BiSSn (space group C2/m) was studied in rev-vdW-DF2, where its density of states N(E) averaged over approximately EF ± 0.2 eV equals 0.243 states/eV per atom.